## Zr2Rh2AsP (space group P-4m2)
HSE results
remark: doubtful: it includes the strain energy of another functional's geometry
mixing energy relative to ZrRhAs and ZrRhP in the F-43m structure: 4.964 meV/atom

## cubic Zr4Rh4AsP3 (space group No. 215)
LDA results
mixing energy relative to ZrRhAs and ZrRhP in the F-43m structure: 3.269 meV/atom